First-principles data

Within r²SCAN+rVV10, H-adsorbed Si(111) (θ = 2.6 H/nm², clean starting surface: 2×2 with adatoms and rest atoms) (1.53 nm² supercell) (remark: a rebuilt layer, which a real surface needn't reach; this method missed its lab check on level shifts) is found to have a highest occupied level of the slab (relative to vacuum) of -4.58 eV and a lowest unoccupied level of the slab (relative to vacuum) of -3.97 eV.
The etch step (*O)3SiF + HF(g) + H2O(g) → (*O)2SiF2 + *OH + H2O(g) (HF breaking the Si-O back bond, with H2O as the proton's relay) on (101) surface of α-cristobalite SiO2 with 4.9 fluorine atoms per square nanometer (cell area 1.63 nm²) was studied in r²SCAN+rVV10, where its highest occupied level of the slab (before the step, relative to vacuum) equals -9.39 eV, its lowest unoccupied level of the slab (before the step, relative to vacuum) equals -2.33 eV, its highest occupied level of the slab (after the step, with any gaseous product gone, relative to vacuum) equals -9.18 eV and its lowest unoccupied level of the slab (after the step, with any gaseous product gone, relative to vacuum) equals -2.15 eV.
Within HSE06//r²SCAN+rVV10, Si0.5Ge0.5(100)-(2×1) with one H on each dimer atom, after exchanging 4.9 H per nm² for F (1.23 nm² supercell) (remark: a rebuilt layer, which a real surface needn't reach; one random arrangement of the alloy; r2SCAN+rVV10 missed its lab check on level shifts) is found to have a highest occupied level of the slab (relative to vacuum) of -6.04 eV and a lowest unoccupied level of the slab (relative to vacuum) of -5.08 eV.
Within r²SCAN+rVV10, the etch step (*N)2(*NH)SiF + HF(g) + H2O(g) → (*N)2SiF2···*NH2 + H2O(g) (HF adding across the Si-N back bond (to *NH), with H2O as the proton's relay; biaxially strained by +4%) on β-phase Si3N4 (0001) surface functionalized with NH2 at 6.0 groups/nm² and NH at 6.0 groups/nm² (cell area 1.62 nm²) is found to have a highest occupied level of the slab (before the step, relative to vacuum) of -4.52 eV, a lowest unoccupied level of the slab (before the step, relative to vacuum) of -0.54 eV, a highest occupied level of the slab (after the step, with any gaseous product gone, relative to vacuum) of -4.57 eV and a lowest unoccupied level of the slab (after the step, with any gaseous product gone, relative to vacuum) of -0.74 eV.
initially clean monoclinic HfO2(-111) with 0.8 HCl per nm² adsorbed (1.31 nm² supercell) was studied in r²SCAN+rVV10, where its highest occupied level of the slab (relative to vacuum) equals -6.94 eV and its lowest unoccupied level of the slab (relative to vacuum) equals -2.45 eV.
Within r²SCAN+rVV10, a full inhibitor layer of acetic acid (bound by AcOH + OH* → C2H3O2* + H2O) on non-crystalline Al2O3 with 7.2 surface OH groups per square nanometer (1.11 nm² supercell, coverage of 5.4 molecules/nm²) (remark: one patch of a glass that a learned potential made; the full layer is unfavourable at 200 °C and 100 Pa; the slab has a lower form) is found to have a highest occupied level of the slab (relative to vacuum) of -5.97 eV and a lowest unoccupied level of the slab (relative to vacuum) of -1.39 eV.
The etch step (*C)3SiH + HF(g) + H2O(g) → (*C)3SiF + H2(g) + H2O(g) (HF replacing H, with H2O as the proton's relay) on (0001) face of 4H-SiC with one hydrogen atom bonded to every surface silicon atom (cell area 0.98 nm²) was studied in r²SCAN+rVV10 (remark: on the hexagonally stacked one of this polytype's two terraces), where its highest occupied level of the slab (after the step, with any gaseous product gone, relative to vacuum) equals -6.31 eV, its lowest unoccupied level of the slab (after the step, with any gaseous product gone, relative to vacuum) equals -3.49 eV and its change in the cell's outward dipole (after the step, with any gaseous product gone, from the surface before the step) equals -0.10 e Å.
Within HSE06//r²SCAN+rVV10, the clean (101) surface of anatase TiO2 with 7.8 O nm⁻² exchanged for F at a ratio of 2 F per O (1.16 nm² supercell) (remark: a rebuilt layer, which a real surface needn't reach) is found to have a highest occupied level of the slab (relative to vacuum) of -10.41 eV and a lowest unoccupied level of the slab (relative to vacuum) of -6.51 eV.